- InP in F-43m, Ga on P's site at the perfect screw dislocation, Burgers vector 1/2⟨110⟩, line along ⟨110⟩, core structure: glide set, reconstructed with a double period, one defect per 16.7 Å of line: r2SCAN (remark: not checked against measurements) transition level above the bulk valence band (0/-1, at the core) 0.86 eV, transition level above the bulk valence band (+1/0, in the bulk) 0.26 eV, transition level above the bulk valence band (0/-1, in the bulk) 0.54 eV, transition level above the bulk valence band (-1/-2, in the bulk) 0.87 eV
- amorphous HfO2 surface with an OH density of 6.7 nm⁻², reaction O-H* + HfCl4 → O-HfCl3* + HCl at a full inhibitor layer of butanethiol (bound by BuSH + OH* → C4H9S* + H2O; 3.3 per nm²), at a gas pressure of 10 Pa, in a 1.19 nm² simulation cell: transition-state theory on r2SCAN+rVV10 (remark: not checked against measurements; from a constrained structure, not a true saddle; one patch of a glass that a learned potential made; with estimated vibrations) Arrhenius activation energy of the reaction from the adsorbed state (250 °C) 0.73 eV, log10 of the prefactor of the reaction from the adsorbed state in s⁻¹ (250 °C) 13.1, log10 of the rate constant of the reaction from the adsorbed state in s⁻¹ (250 °C) 6.0, log10 of the reaction probability per collision (250 °C) 0.0
- the reaction cyclo[C(CHCH2)CHCHCHCH]* → cyclo[C(CHCH)CHCHCHCH]* + H* on Ir(211): r2SCAN+rVV10//rev-vdW-DF2 (remark: the same calculation in rev-vdW-DF2 missed its lab check) activation barrier from the adsorbed reactant 0.65 eV
- gaseous Hf(OC6H5)(MeCp)2(CH3): ωB97X-D3(BJ) dipole moment 2.33 D